## HgI<sub>4</sub>Li<sub>2</sub>Zn [I-42m]
r2SCAN results
formation energy: -0.86 eV per atom

## N<sub>2</sub>Ti<sub>3</sub>(01-12) surface [R-3c]
r2SCAN results
surface energy: 2.27 J/m²